PBEsol run on trigonal Rb2PuCl6(10-10) surface (No. 164), 6.3 Å thick film finished: γ_surf = 0.10 J m⁻²
r²SCAN run on YbZn2As2 (P-3m1), (11-20) surface, 6.2 Å film finished: γ_surf = 0.84 J m⁻²
r2SCAN+D4 run on rhombohedral LuLaO2(11-20) surface (No. 166), 6.7 Å thick film finished: γ_surf = 1.66 J m⁻²
mBEEF run on monoclinic ordered In0.25Al0.75P(010) surface (No. 8), 5.9 Å thick film (remark: doubtful: it includes the strain energy of another functional's geometry) finished: γ_surf = 0.84 J m⁻²